Simulation summary

When Cd₅ZnS₃Se₃ in P3m1 is calculated with r2SCAN, the elastic Debye temperature is 209.6 K. We ran PET-OMat-S (machine-learned potential) on B₄PAsSb₂ in Pm and found that its elastic Debye temperature is 573.0 K.